Calculated properties

magnesium chromate in #63 | DFT-r2SCAN | lattice thermal conductivity κa at 300 K from r2SCAN BTE calculations 13.30 W m⁻¹ K⁻¹ | phonon thermal conductivity along b at 300 K from r²SCAN Boltzmann transport calculations 8.29 W m⁻¹ K⁻¹ | κph ∥ c (300 K, BTE, r2SCAN) 7.32 W m⁻¹ K⁻¹ | MFP below which phonons contribute 50% of κ_lat at 300 K (r²SCAN, BTE) 22.7 nm | average lattice thermal conductivity κL at 300 K without isotope scattering (Boltzmann transport equation, r2SCAN) 9.73 W m⁻¹ K⁻¹ | four-phonon contribution to the total scattering rate of heat-carrying phonons at 300 K (BTE, r2SCAN) 8.4 %
AuGeAs in #5 | r²SCAN+rVV10 | r2SCAN-BTE phonon thermal conductivity at 300 K, maximised over all directions 25.35 W m⁻¹ K⁻¹
Cs3VF8 in #186 | r²SCAN+U | bulk modulus B0 16 GPa
ScAl3N4 in Cm, temperature: 300, grain: 20, mass of: Al, mass: 69.7 | Boltzmann equation in r²SCAN, with Al's mass set to 69.7 | r2SCAN Boltzmann-transport lattice thermal conductivity κ_lat at 300 K, averaged over x, y and z, with the mass of one element artificially changed 72.52 W m⁻¹ K⁻¹ | phonon thermal conductivity κph in the highest-κ direction at 300 K, from the Boltzmann equation with r2SCAN and a modified mass for one element 90.64 W m⁻¹ K⁻¹ | smallest principal component of the lattice thermal conductivity tensor at 300 K from the Boltzmann transport equation with r²SCAN and a modified mass for one element 58.42 W m⁻¹ K⁻¹ | ratio of maximum to minimum directional lattice thermal conductivity at 300 K from the Boltzmann transport equation with r2SCAN and an altered atomic mass for one element 1.55 | mean phonon thermal conductivity of the isotopically pure crystal at 300 K from the Boltzmann transport equation in r2SCAN, with the mass of one element altered 72.54 W m⁻¹ K⁻¹ | r²SCAN BTE mode-averaged phonon linewidth normalized by frequency at 300 K with mass substitution on one element 0.40 %
perovskite neodymium gallate, temperature: 300, carriers: electrons, doping: 19 | DFT-r2SCAN | P-wave modulus M as provided to AMSET 305 GPa
MnHfCl6 in #163 | r²SCAN+U+rVV10 | four-phonon contribution to the total scattering rate of heat-carrying phonons at 300 K (BTE, r2SCAN+U) 12.4 % | mean free path at which the normalized cumulative κph reaches 0.5 at 300 K in r²SCAN+U BTE calculations 18.0 nm
Cu3TaTe2Se2 in Cmm2 | r²SCAN+rVV10 | calculated EP at the smallest direct gap 0.05 eV
AgTaWO6 (01-15) surface in #146 | r²SCAN+rVV10 (remark: may be polar) | specific surface energy 1.15 J m⁻²
MnVO4 in #63 | DFT-HSE06 | calculated direct gap Eg^dir 2.96 eV | crystallographic density Dx 4.00 g cm⁻³ | energy relative to the most stable decomposition products 19 meV/atom
Sc2Ni3 in #139 | DFT-r2SCAN | net spin moment 0.00 μB/atom
Mg2HgZn2Se5 in #5 | DFT-HSE06 | calculated band gap Eg 2.22 eV
Y3CoO6 in #36 | Boltzmann equation in r²SCAN | wave-like tunneling fraction of the lattice thermal conductivity at 300 K from the Boltzmann transport equation with r2SCAN 12.70 % | ⟨Γ/ω⟩ (phonon BTE, r2SCAN, 300 K) 2.65 %
Zr3Ir (110) surface in #121 | DFT-r2SCAN | work function φ 3.53 eV
ScCrO4 in Cmmm | r²SCAN+U | crystallographic density Dx 4.19 g cm⁻³ | energy relative to the most stable decomposition products 185 meV/atom | total DOS at the Fermi energy 0.08 per eV per atom
Ca2PrRh in #62 | r²SCAN, from the optical spectrum | ωp,intra 1.71 eV
Ca2MoO4 in #61 | DFT-HSE06 | net spin moment 0.00 μB/atom